Calculated properties

With r2SCAN+rVV10 shifted to the HSE06 gap, we obtain for C$_{18}$H$_6$Br$_2$N$_2$O$_2$ (P2$_1$/c) a long-wavelength index of refraction of 2.09, an electronic dielectric constant of 4.37, a RI at 589 nm of 2.27, a Δn(λ → ∞) of 0.470, a birefringence Δn at 589 nm of 0.611 and a photon energy hν at the 1 per micron onset of direct absorption of 1.93 eV. With DFT-r2SCAN, we obtain for Sr$_2$AgAl$_3$ (Cm) a 4d-projected local density of states at the Fermi level per eV per strontium atom of 0.67, a 4d-projected local density of states at the Fermi level per eV per silver atom of 0.069 and a 3p-projected local density of states at the Fermi level per eV per aluminum atom of 0.64. With DFT-r2SCAN, we obtain for SrPdPt$_2$Ga$_2$ (P-3m1) an occupation n_4p per Ga atom of 2.2 and a gallium 4p band centre (filled states only, Fermi level at zero) of -3.40 eV. With DFT-r2SCAN, we obtain for BaPt$_2$ZnSn (I-4m2) an average Bader volume per Ba atom of 24.9 Å³, an average Bader volume per Pt atom of 26.7 Å³, an average Bader volume per Zn atom of 15.0 Å³ and an average Bader volume per Sn atom of 20.3 Å³. Calculations on Gd$_2$W$_3$O$_{12}$ (gadolinium tungstate) (Pbcn) with DFT-r2SCAN yield an electron m* (∥ c) of 1.8 mₑ, an electron mass parallel to the b-axis of 2.1 mₑ and an electron effective mass along the a axis of 6.9 mₑ. With DFT-r2SCAN, we obtain for Rh2ZnB (Cmcm, orthorhombic) an atomic volume of 12 Å3/atom. Calculations on TlDyCdCl$_6$ (P-31c) with r2SCAN+rVV10 yield an atomic volume of 30 Å3/atom. Calculations on Ti2Ta2NbC5 (R3m) with DFT-r2SCAN yield an occupation n_3d per Ti atom of 2.7, a titanium 3d band centre (filled states only, Fermi level at zero) of -3.54 eV, an occupation n_5d per Ta atom of 3.7, an occupation n_4d per Nb atom of 3.9, an occupation n_2p per C atom of 3.4 and a carbon 2p band centre (filled states only, Fermi level at zero) of -4.22 eV. Calculations on Ta$_8$CN$_7$ (Fm-3m) with DFT-r2SCAN yield a L* (CIELAB colour) of 94, an a* of 1, a b* of 1 and a CIELAB chroma of 2. With DFT-r2SCAN, we obtain for Cs$_2$LiPO$_4$ (Cmc2$_1$) a hole eff. mass (a direction) of 2.7 mₑ and an effective mass of holes in the c direction of 16 mₑ. With r2SCAN+rVV10, we obtain for CsPtNpS$_3$ (Cmcm) an atomic volume of 26 Å3/atom. With DFT-r2SCAN, we obtain for K$_2$Pu$_3$O$_8$(TeO$_3$)$_2$ (P-1) a magnitude of m$_s$(Pu) with SOC of 1.54 Bohr magnetons and a net spin magnetic moment including spin–orbit interaction of 5.59 μB per formula unit.